SrBa₈B₆N₁₂ in Pm-3m was studied in DFT (r2SCAN), where its density-of-states mass of conduction electrons equals 0.48 m_e, its conduction-band effective DOS at 300 K equals 8.4e+18 per cm³, its gap to the next-higher conduction band equals 0.01 eV, its effective mass of holes equals 1.2 m_e, its mdh* equals 4.1 m_e and its effective density of states in the valence band at 300 K equals 2.1e+20 per cm³.
Within r2SCAN+rVV10, C₆H₁₆N₂O₆ in P2₁ is found to have a density-of-states mass of conduction electrons of 13 m_e, a conduction-band effective DOS at 300 K of 1.1e+21 per cm³, a gap to the next-higher conduction band of 0.00 eV, an effective mass of holes of 9.4 m_e, a mdh* of 13 m_e and an effective density of states in the valence band at 300 K of 1.2e+21 per cm³.
Within r2SCAN+rVV10, ScLi₂Cs₃Br₈ in P-3m1 is found to have a density-of-states mass of conduction electrons of 16 m_e, a conduction-band effective DOS at 300 K of 1.6e+21 per cm³, a gap to the next-higher conduction band of 0.00 eV, an effective mass of holes of 13 m_e, a mdh* of 11 m_e and an effective density of states in the valence band at 300 K of 8.7e+20 per cm³.
Within r2SCAN+rVV10, LaRbSe₂ in R-3m is found to have a density-of-states mass of conduction electrons of 1.5 m_e, a conduction-band effective DOS at 300 K of 4.8e+19 per cm³, a gap to the next-higher conduction band of 1.01 eV, an effective mass of holes of 1.2 m_e, a mdh* of 2.1 m_e and an effective density of states in the valence band at 300 K of 7.8e+19 per cm³.
Within DFT (r2SCAN), VSc₃Mg₂S₈ in R-3m is found to have a density-of-states mass of conduction electrons of 1.8 m_e, a conduction-band effective DOS at 300 K of 6e+19 per cm³, a gap to the next-higher conduction band in the same spin channel of 0.82 eV, an effective mass of holes of 6.6 m_e, a mdh* of 6.6 m_e and an effective density of states in the valence band at 300 K of 4.3e+20 per cm³.
ZnCl₂·3H₂O in P-1 was studied in r2SCAN+rVV10, where its density-of-states mass of conduction electrons equals 0.44 m_e, its conduction-band effective DOS at 300 K equals 7.3e+18 per cm³, its gap to the next-higher conduction band equals 0.85 eV, its effective mass of holes equals 3.2 m_e, its mdh* equals 4.6 m_e and its effective density of states in the valence band at 300 K equals 2.5e+20 per cm³.
Within r2SCAN+rVV10, IrEr₇I₁₂ in R-3 is found to have a density-of-states mass of conduction electrons of 4.7 m_e, a conduction-band effective DOS at 300 K of 2.5e+20 per cm³, a gap to the next-higher conduction band of 0.29 eV, an effective mass of holes of 2.2 m_e, a mdh* of 6.5 m_e and an effective density of states in the valence band at 300 K of 4.2e+20 per cm³.
CaHfP₂O₈ in Pnma was studied in DFT (r2SCAN), where its density-of-states mass of conduction electrons equals 11 m_e, its conduction-band effective DOS at 300 K equals 9.2e+20 per cm³, its gap to the next-higher conduction band equals 0.00 eV, its effective mass of holes equals 3.3 m_e, its mdh* equals 5.6 m_e and its effective density of states in the valence band at 300 K equals 3.4e+20 per cm³.
NaTlS2 in R-3m was studied in DFT (r2SCAN), where its density-of-states mass of conduction electrons equals 0.93 m_e, its conduction-band effective DOS at 300 K equals 2.2e+19 per cm³, its gap to the next-higher conduction band equals 3.50 eV, its effective mass of holes equals 1.6 m_e, its mdh* equals 5.1 m_e and its effective density of states in the valence band at 300 K equals 2.9e+20 per cm³.
Within DFT (r2SCAN), ZnLiCsS₂ in I-4m2 is found to have a density-of-states mass of conduction electrons of 0.30 m_e, a conduction-band effective DOS at 300 K of 4.1e+18 per cm³, a gap to the next-higher conduction band of 0.83 eV, an effective mass of holes of 2.0 m_e, a mdh* of 3.6 m_e and an effective density of states in the valence band at 300 K of 1.7e+20 per cm³.
WMoTe2Se2 in P-6m2 was studied in r2SCAN+rVV10, where its density-of-states mass of conduction electrons equals 2.0 m_e, its conduction-band effective DOS at 300 K equals 7e+19 per cm³, its gap to the next-higher conduction band equals 1.08 eV, its effective mass of holes equals 0.79 m_e, its mdh* equals 1.5 m_e and its effective density of states in the valence band at 300 K equals 4.6e+19 per cm³.
Within r2SCAN+U, Mn₅Ba₅O₁₄ in Ama2 is found to have a density-of-states mass of conduction electrons of 12 m_e, a conduction-band effective DOS at 300 K of 1e+21 per cm³, a gap to the next-higher conduction band in the same spin channel of 0.00 eV, an effective mass of holes of 7.9 m_e, a mdh* of 5.6 m_e and an effective density of states in the valence band at 300 K of 3.3e+20 per cm³.
Within DFT (r2SCAN), AlBa₃HO₄ in Pnma is found to have a density-of-states mass of conduction electrons of 2.0 m_e, a conduction-band effective DOS at 300 K of 7.2e+19 per cm³, a gap to the next-higher conduction band of 0.09 eV, an effective mass of holes of 3.8 m_e, a mdh* of 5.1 m_e and an effective density of states in the valence band at 300 K of 2.9e+20 per cm³.
AuYSrTe₂Se in Cmcm was studied in r2SCAN+rVV10, where its density-of-states mass of conduction electrons equals 0.98 m_e, its conduction-band effective DOS at 300 K equals 2.4e+19 per cm³, its gap to the next-higher conduction band equals 0.10 eV, its effective mass of holes equals 0.39 m_e, its mdh* equals 0.49 m_e and its effective density of states in the valence band at 300 K equals 8.6e+18 per cm³.
ordered ZnSe₀.₂₅S₀.₇₅ in P-43m was studied in DFT (r2SCAN), where its density-of-states mass of conduction electrons equals 0.19 m_e, its conduction-band effective DOS at 300 K equals 2e+18 per cm³, its gap to the next-higher conduction band equals 0.96 eV, its effective mass of holes equals 0.74 m_e, its mdh* equals 2.2 m_e and its effective density of states in the valence band at 300 K equals 8e+19 per cm³.
Within r2SCAN+rVV10, SrTe in P63/mmc is found to have a density-of-states mass of conduction electrons of 1.1 m_e, a conduction-band effective DOS at 300 K of 2.8e+19 per cm³, a gap to the next-higher conduction band of 1.23 eV, an effective mass of holes of 0.60 m_e, a mdh* of 0.92 m_e and an effective density of states in the valence band at 300 K of 2.2e+19 per cm³.
Ti₂CaO₄ in Cmcm was studied in r2SCAN+U, where its density-of-states mass of conduction electrons equals 3.5 m_e, its conduction-band effective DOS at 300 K equals 1.7e+20 per cm³, its gap to the next-higher conduction band in the same spin channel equals 0.04 eV, its effective mass of holes equals 7.2 m_e, its mdh* equals 10 m_e and its effective density of states in the valence band at 300 K equals 8.2e+20 per cm³.
Within DFT (r2SCAN), Cd₂YNaO₄ in I4/mmm is found to have a density-of-states mass of conduction electrons of 0.23 m_e, a conduction-band effective DOS at 300 K of 2.7e+18 per cm³, a gap to the next-higher conduction band of 3.79 eV, an effective mass of holes of 1.1 m_e, a mdh* of 3.8 m_e and an effective density of states in the valence band at 300 K of 1.8e+20 per cm³.
Within r2SCAN+rVV10, Tl4Nb2O7 in P-3m1 is found to have a density-of-states mass of conduction electrons of 0.73 m_e, a conduction-band effective DOS at 300 K of 1.6e+19 per cm³, a gap to the next-higher conduction band of 1.16 eV, an effective mass of holes of 0.72 m_e, a mdh* of 0.70 m_e and an effective density of states in the valence band at 300 K of 1.5e+19 per cm³.
Tb₂SmK₃Te₆ in C2/m was studied in r2SCAN+rVV10, where its density-of-states mass of conduction electrons equals 1.3 m_e, its conduction-band effective DOS at 300 K equals 3.8e+19 per cm³, its gap to the next-higher conduction band equals 0.24 eV, its effective mass of holes equals 0.52 m_e, its mdh* equals 1.0 m_e and its effective density of states in the valence band at 300 K equals 2.5e+19 per cm³.
Ti₁₁MgO₂₀ in Cm was studied in r2SCAN+U, where its density-of-states mass of conduction electrons equals 6.2 m_e, its conduction-band effective DOS at 300 K equals 3.9e+20 per cm³, its gap to the next-higher conduction band in the same spin channel equals 0.02 eV, its effective mass of holes equals 8.4 m_e, its mdh* equals 10 m_e and its effective density of states in the valence band at 300 K equals 8e+20 per cm³.
Pu₂SrH₈ in C2/m was studied in DFT (r2SCAN), where its density-of-states mass of conduction electrons equals 27 m_e, its conduction-band effective DOS at 300 K equals 3.6e+21 per cm³, its gap to the next-higher conduction band in the same spin channel equals 0.11 eV, its effective mass of holes equals 15 m_e, its mdh* equals 18 m_e and its effective density of states in the valence band at 300 K equals 2e+21 per cm³.
UCs₂IBr₅ in I4mm was studied in r2SCAN+U, where its density-of-states mass of conduction electrons equals 8.2 m_e, its conduction-band effective DOS at 300 K equals 5.9e+20 per cm³, its gap to the next-higher conduction band in the same spin channel equals 0.00 eV, its energy offset to the CBM of the other spin channel equals 1.01 eV, its effective mass of holes equals 5.2 m_e and its mdh* equals 3.1 m_e.
BeLi₄Br₆ in Cc was studied in r2SCAN+rVV10, where its density-of-states mass of conduction electrons equals 0.41 m_e, its conduction-band effective DOS at 300 K equals 6.6e+18 per cm³, its gap to the next-higher conduction band equals 0.80 eV, its effective mass of holes equals 2.0 m_e, its mdh* equals 2.7 m_e and its effective density of states in the valence band at 300 K equals 1.1e+20 per cm³.